Calculated properties

Crystal; Symmetry; System; Theory; Remark; Result
orthorhombic MgP₂; Cmce; point defect Te_P (4-fold site), 1 out of 24; PBEsol; doubtful; substitutional energy 1.3 eV
Co3Ni2ZnSi9; C2/m; close pair; r2SCAN; -; N(E) within ~0.4 eV of EF 0.308 states/eV per atom
rhombohedral nickel selenide; R3̄m; point defect Sb_Ni, 1 out of 14; optB88-vdW; doubtful: it includes the strain energy of another functional's geometry; substitutional energy 1.3 eV
orthorhombic MnFe₃Co₄Ni₈; Pmm2; -; MACE-MPA-0 (machine-learned potential); -; "Voigt–Reuss–Hill shear modulus 93.80 GPa; Young's modulus (Voigt–Reuss–Hill average) 241.0 GPa; Poisson's ratio (Voigt–Reuss–Hill average) 0.285"
monoclinic Sn₃GeSSe₇; Cm; 2D sheet, thickness of 2 layers; HISS; -; me* 0.31 mₑ
monoclinic ScHf₂Co₄Si₄; C2/m; -; HISS; -; N(E) within ~0.4 eV of EF 0.307 states/eV per atom
orthorhombic Au₂Cu₃; Immm; (001) facet, 14.6 Å slab; PBEsol; -; computed Eg 0.0 eV
monoclinic Ga₂SSe₂; Cm; -; PBEsol; -; "polycrystalline transverse sound velocity 2.123 km s⁻¹; Debye temperature derived from elastic moduli 244.8 K"
orthorhombic Ta₂NbMoB₄; Amm2; neutral point defect v_B (site 1 of 3), cell size N_atoms = 24; HSE06; -; N(E) within ~0.4 eV of EF 0.211 states/eV per atom
tetragonal NbV₄Mn₅; P4/mmm; -; PBEsol; -; "elastic tensor component C33 479.1 GPa; elastic tensor component C44 84.35 GPa; Poisson's ratio (Voigt–Reuss–Hill average) 0.309; polycrystalline P-wave velocity 7.136 km s⁻¹; polycrystalline transverse sound velocity 3.751 km s⁻¹; Debye temperature derived from elastic moduli 546.6 K"
orthorhombic Ca₃In₃Sn₂; Cmcm; (010) facet, 11.6 Å slab; PBEsol; -; work function φ 3.1 eV
Cs8Ag3AuBi4; C2/m; -; HSE06; -; computed Eg 1.3 eV
Sn2GeSe3; P3m1; (11-20) surface, 6.2 Å film; HSE06; -; valence band maximum below the vacuum level 4.9 eV
Mg2Al2S2Se3; P-3m1; -; LDA (VWN); -; harmonic average of the effective mass of holes over crystal directions 0.524 mₑ
monoclinic ScBi₂SbSe₆; Cm; 2D sheet, thickness of 2 layers; r2SCAN; doubtful; valence band maximum below the vacuum level 5.9 eV
tetragonal Cs₂PtH₄; P4₂/mnm; neutral point defect v_H (site 2 of 2), cell size N_atoms = 28; DD-r2SCANH; doubtful; computed widest gap in the density of states around EF 3.016 eV